Calculated properties

Crystal & Case & Functional & Remark & log₁₀ D$_q$ (cm² s⁻¹), q = +2, at 100 °C & log₁₀ D$_q$ (cm² s⁻¹), q = +2, at 200 °C & log₁₀ D$_q$ (cm² s⁻¹), q = +2, at 300 °C & log₁₀ D$_q$ (cm² s⁻¹), q = +2, at 400 °C \\
\hline
an O vacancy in amorphous InGaZnO4 (cooled at 3 K/ps) & 168-atom sample no. 8 & HISS + transition-state theory with r2SCAN prefactors & a learned potential made the glass; not checked against measurements; corrected for the glass's own relaxation & -23.6 & -18.5 & -15.3 & -13.3 \\